Q: What does r2SCAN give for Na3As-type lithium phosphide (+3% biaxial strain in the (0001) plane, other dimensions held) (remark: without LO-TO splitting)?
A: The maximum zone-center phonon frequency (no LO-TO splitting) is 488 cm⁻¹.